First-principles data

| compound | symmetry | system | functional | result |
|---|---|---|---|---|
| TaIr | P4/mmm | Nb substituting for Ta, 6.25% Nb | OFR2 | density of states within about 0.4 eV of the Fermi level 0.747 states/eV per atom |
| ordered Rb2Se0.5Te0.5 | R-3m | (11-20) facet, 8.7 Å slab | N12-SX | electron affinity 1.51 eV |
| K2HOBr | P21/m | (010) facet, 4.2 Å slab | DFT-LDA | electron affinity 1.92 eV |
| Mn2ZrGe2 | - | (100)-cut slab, with a thickness of about 8 Å, orientation given in the ordered crystal's own axes | r2SCAN meta-GGA | magnetic moment 1.48 μB/atom |